First-principles data

We ran DFT-PBEsol on ordered CsGaBr1.5Cl1.5 (space group Fmm2) and found that its density ρ is 4.144 g/cm^3, its average nearest-neighbour interatomic distance is 2.747 Å, its lattice constant a is 10.38 Å, its b is 10.86 Å, its lattice parameter c is 10.68 Å and its mean distance d_avg of the 6 nearest atoms from the Ga site is 2.661 Å.
When double perovskite barium yttrium tantalate (space group Fm-3m) (-1% axial strain in the [110] direction) is calculated with DFT-PBE, the V/N is 15.3 Å³/atom.